We ran HSE06 with spin-orbit coupling on HgBiSb (R3m) and found that its reciprocal-space spacing of the Weyl points (WPs) closest to the Fermi level with the HSE06 hybrid functional is 0.00 Å⁻¹ and its common logarithm of the number of conduction electrons per cubic centimetre at 300 K at the HSE06 level is 21.0.
We ran Boltzmann equation in r²SCAN on Mg$_2$AlAsN$_4$ (#31) and found that its r2SCAN BTE coherent share of κ$_{lat}$ at 300 K is 0.33 %, its anisotropy factor κ$_{lat}$(max)/κ$_{lat}$(min) at T = 300 K from the BTE with the r2SCAN meta-GGA is 1.54, its smallest principal value of the lattice thermal conductivity tensor at 300 K from the Boltzmann transport equation with r²SCAN is 49.85 W/(m·K), its r2SCAN BTE mode-averaged phonon linewidth normalized by frequency at 300 K is 0.40 % and its average lattice thermal conductivity at 300 K (r2SCAN) is 66.8 W/(m·K).
We ran HSE06 on Ta2O5 (Pmmn) and found that its formation energy from the elements is -2.94 eV per atom. When Ta2O5 (β, orthorhombic) is measured, the formation enthalpy is -2047.3 kJ/mol.
We ran r²SCAN+U on CaNiSi2O6 (C2/c) and found that its MFP above which phonons contribute half of κ$_L$ at 300 K from the Boltzmann transport equation with r²SCAN+U is 26.5 nm and its four-phonon scattering fraction for heat-carrying modes at 300 K from the Boltzmann transport equation with r2SCAN+U is 7.0 %.
We ran r²SCAN+rVV10, from the optical spectrum on Ni$_2$Bi$_3$ (#167) and found that its Drude plasma frequency is 4.20 eV.
When hexagonal perovskite BaNiO3 is calculated with strained cells' levels (r²SCAN, without spin-orbit coupling), the electron DP constant is 1.5 eV.
We ran r²SCAN with the coupling to phonons on ThPtAl (#189) and found that its linear specific heat coefficient at the r2SCAN level is 2.83 mJ/(mol K²).
When GaAl$_2$C (#194) is calculated with r²SCAN, the root-mean-square Fermi speed ⟨v_F²⟩^(1/2) is 10.47 10⁵ m/s, the plasma energy along the a direction is 6.50 eV, the intraband plasma frequency for b-axis polarisation is 6.50 eV and the ω$_p$ (E ∥ c) is 3.29 eV.
We ran r²SCAN+rVV10 on Sb$_8$Te$_9$ (#166) and found that its G is 21 GPa and its Young modulus is 52 GPa.
When brownmillerite Ca$_2$Al$_2$O$_5$(411) surface is calculated with r²SCAN+rVV10 (remark: may be polar), the E$_{surf}$ is 1.86 J/m^2.
We ran r²SCAN on Y$_2$ZrN$_3$ (#12) (spin-orbit: if heavy) and found that its α²F-weighted log-average phonon energy from r2SCAN, including any correction for SOC is 38.2 meV, its clean-limit London penetration depth (r2SCAN, with any spin-orbit correction) is 45 nm, its coherence length ξ of the defect-free superconductor from r2SCAN, with any correction for spin-orbit interaction is 1791 nm and its λ⟨ω²⟩ (r2SCAN, with any SOC correction) is 753 meV².
We ran r²SCAN+rVV10 on Sr2MgH6 (P-3) (temperature: 300) and found that its lattice thermal conductivity κ$_L$ in the c direction at 300 K from the phonon BTE with the r2SCAN functional is 8.03 W/(m·K).
When Nb2C (Pnma) is calculated with r²SCAN, the electrical resistivity due to phonon scattering at 300 K in the direction of highest conductivity (r²SCAN plus any spin-orbit coupling correction) is 29.26 μΩ-cm.
We ran r²SCAN on Hf$_3$TiN$_4$ (#166) and found that its lowest principal plasma energy is 6.61 eV, its E$_p$,mid/E$_p$,max of the three principal plasma energies is 1, its integrated solar absorptance A$_{sol}$ of an optically flat surface is 14 %, its visible light transmission (VLT) at 10 nm film thickness is 61 %, its localized surface plasmon resonance quality factor −ε$_1$/ε$_2$ at 633 nm is 5.56 and its spectral reflectance at 633 nm is 92 %.
We ran Boltzmann equation in r²SCAN, with N's mass set to 48 on TiMoN$_2$ (#194) (temperature: 300, mass of: N, mass: 48.0) (remark: without scattering by electrons; metallic, and in good metals electrons carry most of the heat; the lattice part leaves out scattering by electrons, so may be too high) and found that its orientation-averaged phonon thermal conductivity at 300 K from the Boltzmann transport equation using r²SCAN and a modified mass for one element is 50.46 W/(m·K), its r2SCAN Boltzmann-transport lattice thermal conductivity κ$_l$ along the best-conducting direction at 300 K after mass substitution on one element is 61.34 W/(m·K), its smallest principal component of the lattice thermal conductivity tensor at 300 K from the Boltzmann transport equation with r²SCAN and a modified mass for one element is 28.69 W/(m·K), its ratio of κ$_{ph}$ along the most conductive direction to that along the least conductive at 300 K with one element assigned a different mass (Boltzmann transport, r²SCAN meta-GGA) is 2.14, its direction-averaged κ$_L$ at 300 K without isotope scattering (r2SCAN phonon BTE, modified atomic mass for one element) is 64.83 W/(m·K) and its κ$_L$ along a at 300 K (BTE, r2SCAN, one element's mass modified) is 61.34 W/(m·K).
We ran r²SCAN+rVV10 on zinc-blende ZnS (temperature: 300) and found that its highest principal lattice thermal conductivity (LTC) at 300 K from an r2SCAN phonon BTE calculation is 38.61 W/(m·K), its mean κ$_{lat}$ at 300 K with no phonon–isotope scattering (r2SCAN phonon BTE) is 44.44 W/(m·K), its fractional four-phonon contribution to the inverse lifetime of heat-carrying phonons at 300 K from Boltzmann transport theory at the r2SCAN level is 20.6 %, its phonon mean-free-path at a normalised accumulated thermal conductivity of 0.5 at 300 K (Peierls–Boltzmann equation, r²SCAN) is 308.2 nm, its κ$_{lat}$ along the a axis at 300 K from the phonon Boltzmann equation in r2SCAN is 38.61 W/(m·K) and its κ$_L$ along b at 300 K (r2SCAN, phonon BTE) is 38.61 W/(m·K). Experiment gives it a thermal conductivity of 27 W/(m K) (m-ZnS grade).
We ran r²SCAN on Cu$_2$ZnSiSe$_2$S$_2$ (#31) and found that its volume per atom is 19.4 Å³ per atom.
When Sr$_3$Tm$_2$Ge$_3$O$_{12}$ garnet is calculated with r²SCAN, the formation energy from the elements is -2.94 eV per atom.
When Cu$_2$SiTe$_3$ (#9) is calculated with r²SCAN's bands fitted to HSE06's (with spin-orbit coupling), the band-gap energy of the bands employed, from HSE06 with spin-orbit coupling (SOC) is 0.83 eV.
We ran r²SCAN on LaCrSe3 (Pnma) and found that its incompressibility is 75 GPa.
When CdBe$_2$Se$_3$ (#43) (temperature: 900, bands: hse06, doping: 20) is calculated with Boltzmann transport at a constant relaxation time (r²SCAN's bands fitted to HSE06's, with spin-orbit coupling), the S (n-type, 10²⁰ cm⁻³, 900 K, constant τ) is -191 μV/K, the transport effective mass of electrons for n = 10²⁰ cm⁻³ at 900 K is 0.39 m0, the n-type Fermi surface complexity factor N$_v$*K* at 10²⁰ cm⁻³ and 900 K is 2.1, the (S²σ)_max for electron doping (CRTA, τ = 10 fs, T = 900 K) is 35.2 μW/(cm K²), the n-type PF_max (best axis, 900 K, τ = 10 fs) is 44.5 μW/(cm K²) and the thermoelectric power factor (PF) anisotropy ratio, best/worst axis, with electron doping optimized for the best axis (T = 900 K) is 2.2.
When Ga4GeSb2Te (I-42m) (carriers: holes) is calculated with HSE06, the smallest eigenvalue of the HSE06 hole effective mass tensor is 0.27 m0, the HSE06-calculated hole mass m$_h$ along the highest-mass direction is 0.31 m0, the assured DOS mass m$_d$* for holes from HSE06 is 0.27 m0, the valence band complexity factor N$_v$*K* from HSE06 is 0.9, the assured p-type complexity factor at the HSE06 level is 0.9 and the smallest HSE06 direct gap between the top two valence bands near the band edge is 0.05 eV.
We ran r²SCAN on orthorhombic Ag2ZnGeS4 (Pmn2_1) and found that its formation energy from the elements is -0.47 eV per atom. When Ag2ZnGeS4 (phase not stated) is measured, the formation enthalpy is -449.2 kJ/mol (298 K).
We ran r²SCAN's bands fitted to HSE06's (with spin-orbit coupling) on Mg$_2$CdTe$_3$ (#9) and found that its band-gap energy of the bands employed, from HSE06 with spin-orbit coupling (SOC) is 2.42 eV.